Simulation summary

When an antimony-on-tin substitution in a sheet of NbSn2S6 (1 in 8) is calculated with HSE06 (remark: doubtful), the workfunction is 6.09 eV.